First-principles data

amorphous indium-gallium oxide (1:5 In:Ga), O atom (bonded to 3 Ga at 1.85 to 1.95 Å), defect-free, quenched sample 7 by HSE06 on r2SCAN geometries (remark: such values missed their lab check; a learned potential made the glass) -> quadrupole coupling C_Q of ¹⁷O 6.70 MHz